Computed values

Calculations on the (011) surface of BaSnS3 (space group P21/c) with r2SCAN+rVV10 yield a surface energy per unit area of 0.46 J m⁻².